First-principles data

Formula & Symmetry & Case & Method & Result & lab value \\
\hline
Ti$_2$P & Pnma, No. 62 & - & PBEsol & density ρ 4.886 g/cm³; ⟨d$_{NN}$⟩ 2.468 Å; lattice parameter a 6.415 Å; length of lattice vector b 3.397 Å; cell length c 7.904 Å; average first-shell bond length around the Ti site 2.817 Å & Ti2P (phase not stated): density = 4.67 g/cm³ (X-ray) \\
Cu$_4$InSn$_2$Sb & Pmm2, No. 25 & - & PBEsol & bulk elastic modulus 89 GPa & - \\
RbSbV$_2$O$_6$ & I$\bar{4}$2m, No. 121 & at 9 gigapascals & WC & magnetic moment 0.00 μ_B/atom & - \\
CoRh & P4/nmm, No. 129 & - & LDA & average volume per atom 11.7 A^3/atom & - \\
C5H7N11O6 & P-1 & - & DD-r2SCANH & calculated band-gap energy 4.36 eV & - \\
RbCuCoTe2 & I-4m2 & - & r2SCAN & average DOS within approximately ±0.2 eV of the Fermi level 0.338 states/eV per atom; spin polarization near the Fermi level -20.20 %; largest atomic spin magnetic moment 2.270 μB & - \\
Hf$_2$Ge$_2$TiO$_{10}$ & R3m, No. 160 & with the lattice vectors of Hf$_2$Zr$_2$TiO$_{10}$ & PBEsol & conduction-band effective mass 0.76 m_0 & - \\
Cd$_3$SnPb$_2$As$_3$Sb$_3$ & Cm, No. 8 & - & PET-MAD-S 1.6 (machine-learned potential) & average volume per atom 32.4 A^3/atom & - \\